Relaxed structures from a DFT study of a free-standing 2.43 nm thick (010) film of HfSi2 (Cmcm); 16 atomic layers, both faces Si-terminated and cut 2.10 Å above the next Hf layer

They can include metastable forms, forms that only their symmetry keeps from distorting, and reference structures, such as a clean host or a free molecule. Many lattices were held, and may come from another functional.

A film (6 Hf and 14 Si atoms), relaxed in PBEsol:
20
Lattice="3.6376 0 0 0 3.6583 0 0 0 36.9" pbc="T T F"
Si 2.728 0 7.642
Si 0.909 1.829 7.645
Hf 0.909 0 9.824
Si 2.728 1.829 10.379
Si 0.909 1.829 12.022
Hf 2.728 0 12.772
Si 0.909 0 14.859
Si 2.728 1.829 14.851
Hf 0.909 1.829 16.949
Si 2.728 0 17.654
Si 0.909 0 19.246
Hf 2.728 1.829 19.951
Si 2.728 0 22.041
Si 0.909 1.829 22.049
Hf 0.909 0 24.128
Si 2.728 1.829 24.878
Si 0.909 1.829 26.521
Hf 2.728 0 27.076
Si 0.909 0 29.258
Si 2.728 1.829 29.255

A film (6 Hf and 14 Si atoms), relaxed in r2SCAN:
20
Lattice="3.6376 0 0 0 3.6583 0 0 0 36.9" pbc="T T F"
Si 2.728 0 7.476
Si 0.909 1.829 7.484
Hf 0.909 0 9.687
Si 2.728 1.829 10.295
Si 0.909 1.829 11.899
Hf 2.728 0 12.697
Si 0.909 0 14.799
Si 2.728 1.829 14.794
Hf 0.909 1.829 16.91
Si 2.728 0 17.673
Si 0.909 0 19.227
Hf 2.728 1.829 19.99
Si 2.728 0 22.101
Si 0.909 1.829 22.106
Hf 0.909 0 24.203
Si 2.728 1.829 25.001
Si 0.909 1.829 26.605
Hf 2.728 0 27.213
Si 0.909 0 29.424
Si 2.728 1.829 29.416
